Computed values

| Formula | Symmetry | Functional | Remark | Result |
|---|---|---|---|---|
| K2LiIrCl6 (potassium lithium iridium chloride) | I4/m | PET-MAD-S 1.6 (machine-learned potential) | - | volume 23.3 Å³ per atom |
| Zr3TaSi4Te4 | I4mm | SevenNet-l3i5 (machine-learned potential) | doubtful: it includes the strain energy of another functional's geometry | formation energy -0.71 eV per atom |